r2SCAN+rVV10 predicts that monoclinic AlCl₅ (Cm, #8) has a distance to the next valence band of 0.96 eV.

r²SCAN predicts that cubic SrTiF₆ (strontium hexafluorotitanate) (Fm-3m, #225) has a distance to the next valence band of 0.00 eV.

r2SCAN+rVV10 gives monoclinic K₂AcBiTe₄ (P2/m, #10) a distance to the next valence band of 0.00 eV.

r²SCAN predicts that orthorhombic KNa₂ZnF₅ (Immm, #71) has a distance to the next valence band of 0.20 eV.